Within r2SCAN, CaMgIn₂ (space group No. 225) is found to have a calcium phonon band centre of 164 cm^-1, a magnesium phonon band centre of 162 cm^-1 and an indium phonon band centre of 79 cm^-1.
La₃CuGeS₇ (space group No. 173) was studied in r2SCAN, where its lanthanum phonon band centre equals 109 cm^-1, its copper phonon band centre equals 139 cm^-1, its germanium phonon band centre equals 213 cm^-1 and its sulfur phonon band centre equals 237 cm^-1.
3R-TaSe2 (space group R3m) was studied in r2SCAN+rVV10, where its selenium phonon band centre equals 178 cm^-1.
Li₆MoN₄ (space group No. 137) was studied in r2SCAN, where its lithium phonon band centre equals 430 cm^-1, its molybdenum phonon band centre equals 288 cm^-1 and its nitrogen phonon band centre equals 499 cm^-1.
Within r2SCAN, Ba₃Bi₂RuO₉ (space group No. 2) is found to have a barium phonon band centre of 91 cm^-1, a bismuth phonon band centre of 122 cm^-1, a ruthenium phonon band centre of 247 cm^-1 and an oxygen phonon band centre of 315 cm^-1.
Within r2SCAN+rVV10, YInSe₃ (space group No. 160) is found to have an yttrium phonon band centre of 147 cm^-1, an indium phonon band centre of 123 cm^-1 and a selenium phonon band centre of 139 cm^-1.
Within r2SCAN+rVV10, tungsten sulfoselenide (space group No. 164) is found to have a tungsten phonon band centre of 172 cm^-1, a selenium phonon band centre of 205 cm^-1 and a sulfur phonon band centre of 331 cm^-1.
OsSbTe (space group No. 14) was studied in r2SCAN, where its osmium phonon band centre equals 152 cm^-1, its antimony phonon band centre equals 155 cm^-1 and its tellurium phonon band centre equals 166 cm^-1.
Within r2SCAN, palladium diarsenide (space group No. 205) is found to have a palladium phonon band centre of 173 cm^-1 and an arsenic phonon band centre of 189 cm^-1.
Rb₃Mo₂Cl₉ (space group No. 194) was studied in r2SCAN+U+rVV10, where its rubidium phonon band centre equals 60 cm^-1, its molybdenum phonon band centre equals 182 cm^-1 and its chlorine phonon band centre equals 171 cm^-1.
Experimentally, Ba2YCu4O8 (Cmmm) has a Debye temperature of 467 K (Y124, calorimetric, effective value at 100 K, anharmonicity neglected, specific heat). Within r2SCAN, YBCO-124 (Ba2YCu4O8) is found to have an average phonon wavenumber of 281 cm^-1, a Debye temperature from the mean phonon frequency of 539 K, a maximum phonon gap of 12 cm^-1, a zero-point vibrational energy of 52.3 meV atom⁻¹ and a cV(298 K) of 0.420 kJ/(kg K).
Within r2SCAN, cesium metaborate (space group No. 167) is found to have a cesium phonon band centre of 64 cm^-1, a boron phonon band centre of 893 cm^-1 and an oxygen phonon band centre of 481 cm^-1.